Calculated properties

RPBE//rev-vdW-DF2 run on reaction 1/2 [Cu(iPr-amd)]2(g) + 2 [AlH(CH3)2]2(g) → CuAl(s) + Al(iPr-amd)(CH3)2(g) + 2 Al(CH3)3(g) + 2 H2(g), iPr-amd: N,N'-diisopropylacetamidinate (remark: this method missed its lab check, putting depositions too far uphill) finished: electronic energy of reaction = -1.25 eV, free energy of reaction, ΔGr, at 200 °C and a partial pressure of 1 bar for each gas = -3.07 eV, free energy of reaction, ΔGr, at 300 °C and a partial pressure of 1 bar for each gas = -3.42 eV, free energy of reaction, ΔGr, at 400 °C and a partial pressure of 1 bar for each gas = -3.77 eV
optB88-vdW//rev-vdW-DF2 run on the reaction N2O* → NO* + N* on Ru(0001) precovered with 2.0 CH2CHCHCH2 per nm², 1.02 nm² cell (remark: the same calculation in rev-vdW-DF2 missed its lab check on clean surfaces' barriers; the clean surface's value is doubtful) finished: transition-state energy relative to that on the clean surface, both referenced to the gas phase = -0.23 eV